{"formula": "trigonal Al3As2LiSi", "sg": "P3m1", "case": "temperature: 300, carriers: holes, doping: 19", "xc": "r2SCAN", "ratio of the best axis's peak power factor with holes at 300 K by AMSET to the worst axis's at that doping": 57.7, "peak figure of merit with holes at 300 K for an assumed lattice": 0.51, "holes' deformation potential [eV]": 3.9, "electronic permittivity, as AMSET was given it": 9.8, "static permittivity, as AMSET was given it": 12.3}